1. K2ScH5 in P4/mmm: r2SCAN elastic stiffness constant C13 5.25 GPa, elastic stiffness constant C33 62.45 GPa, elastic stiffness constant C44 7.00 GPa, isotropic Poisson ratio (VRH) 0.250, longitudinal sound velocity vl (polycrystalline) 4.533 km s⁻¹, isotropic aggregate VS 2.619 km s⁻¹
2. C12H8N2O4 in P-1, at 4 GPa: HSE06+D3 longest center-to-vertex distance in the N coordination polyhedron 1.336 Å, relative volume variation -14.80 %
3. CaBi2GeO6 in R3, on the lattice of CaBi2NbO6: G0W0+BSE reflectance at 589 nm 19.43 %, real refractive index (589 nm) 2.576
4. BaLa2MgS5 in I4/mcm, +1% uniaxial strain along [110]: PBEsol volume 24 Å3/atom
5. Hf3Se5Te in R3: N12 (remark: doubtful: the gap is so narrow that the bands may be inverted) hole effective mass mh* harmonically averaged over directions 0.237 m_e
6. AgCdGaTe2Se in Cc, +3% biaxial strain in the (100) plane, other dimensions held: HSE06 (remark: doubtful: two programs disagree under PBEsol) energy relative to the unstrained structure 16.83 meV/atom
7. SrCrF6 in Fm-3m: r2SCAN (remark: doubtful: the run may have ended in a false, metastable or unconverged electronic or spin state) lowest zone-centre optic mode frequency (negative when imaginary) -844.0 cm⁻¹
8. La3Mg4Y in P4/mmm: HSE06 theoretical bandgap energy 0.0 eV
9. Ag2CdGeSe3Te in Cm, uniaxial [100] strain of +1%, laterally clamped: PBEsol theoretical bandgap energy 0.0 eV
10. WFeRu6 in P4/mmm: PBEsol+DMFT (remark: not the ground state) highest long-lived on-site d-electron moment in the paramagnetic (PM) phase 1.164 μ_B, largest instantaneous d-shell magnetic moment 2.157 μ_B, quasiparticle mass renormalisation 1.616
11. AuCu2Al3 in P4/mmm: r2SCAN lattice parameter along the a axis 3.218 Å, c lattice constant 8.236 Å, crystallographic density Dx 7.886 g/cm3, mean NN distance 2.636 Å
12. ZrPtGe in Pnma: TASK density of states within about 0.4 eV of the Fermi energy 0.195 states/eV per atom
13. Ni3Al5 in Cmmm: SevenNet-0 (machine-learned potential) elastic-constant Debye temperature TD 363.6 K
14. TaNi7 in P-6m2: PBEsol E_f -0.2 eV atom⁻¹
15. Sc5P4S in I4/mmm: PET-OMat-S (machine-learned potential) lowest zone-centre optic mode frequency (negative when imaginary) 84.06 cm⁻¹
16. Ag2MgGeSe3Te in Cm: PET-OMat-S (machine-learned potential) E_f -0.4 eV atom⁻¹
17. PtCu3Al6 in P3m1: revTPSS density of states within about 0.2 eV of the Fermi energy 0.284 states/eV per atom
18. MgCd3SeTe3 in P3m1, -3.6% biaxial strain in the (0001) plane: r2SCAN theoretical minimum direct band gap 0.920 eV
19. Mn3Co5Ni2 in P3m1: PET-OMat-S (machine-learned potential) elastic stiffness constant C44 89.02 GPa, isotropic Poisson ratio (VRH) 0.178, longitudinal sound velocity vl (polycrystalline) 5.404 km s⁻¹, isotropic aggregate VS 3.381 km s⁻¹, elastic-constant Debye temperature TD 503.9 K
20. ZnAs2Te in R3m: LDA hole effective mass mh* harmonically averaged over directions 0.225 m_e
21. Ba3SrAu2O in C2/m, +1% uniaxial strain along [010]: r2SCAN longest center-to-vertex distance in the Sr coordination polyhedron 2.487 Å, ⟨ε⊥⟩ -0.302 %
22. FeZn in P4/mmm: r2SCAN density of states within about 0.2 eV of the Fermi energy 0.409 states/eV per atom, mean Fermi speed 5.811 10⁵ m/s, electron spin polarization in an energy window around EF -37.20 %, largest single-site spin moment (m_max) 2.722 μ_B
23. Ni3Cu2Zn3 in Immm, +1.5% equibiaxial strain in (001): r2SCAN longest center-to-vertex distance in the Ni coordination polyhedron 2.945 Å, ε⊥ (normal to the (001) plane) -0.972 %
24. CrZn3Se4 in P-43m, in the ferromagnetic phase: PBEsol E_f -0.4 eV atom⁻¹